First-principles data

WC gives hexagonal HgAuSc4C2 (#187) (remark: doubtful: it includes the strain energy of another functional's geometry) an E_form of -0.61 eV atom⁻¹.
r2SCAN+SOC gives triclinic GaIn2Zn2Ge (#2) (P-1 configuration, 33% heteroatomic pairs) (remark: doubtful: it includes the strain energy of another functional's geometry) an E_form of 0.11 eV atom⁻¹.